{"compound": "AlInZn3Se6", "space_group": "R3", "method": "MACE-MPA-0 (machine-learned potential)", "energy of formation [eV per atom]": -0.7}
{"compound": "AuLi2S2", "space_group": "I4/mmm", "method": "r2SCAN+D3(BJ)", "density of states within about 0.2 eV of the Fermi level [states/eV per atom]": 0.338}
{"compound": "IrRbSbO6", "space_group": "P312", "method": "r2SCAN", "volume [Å³ per atom]": 17}
{"compound": "AsTe2", "space_group": "C2/m", "system": "-3% uniaxial strain along [100]", "method": "LC-ωPBE", "remark": "doubtful: the k-points may have missed a band edge, or a crossing of bands", "theoretical band gap [eV]": 5.5}
{"compound": "TlAg2KSe2", "space_group": "P-3m1", "method": "PET-OMat-S (machine-learned potential)", "lowest optical phonon at the zone centre (negative if imaginary) [cm⁻¹]": 37.69}
{"compound": "C3Cl3N3", "space_group": "C2/c", "method": "HSE06+D3", "theoretical band gap [eV]": 5.4}
{"compound": "silver sesquioxide", "space_group": "Fdd2", "system": "+2% biaxial strain in the (100) plane, other dimensions held", "method": "evGW@r2SCAN", "theoretical smallest direct gap [eV]": 1.558}
{"compound": "CdNbI4", "space_group": "C2/m", "system": "+2.25% shear strain between [001] and [010]", "method": "r2SCAN+D3(BJ)", "theoretical band gap [eV]": 0.0}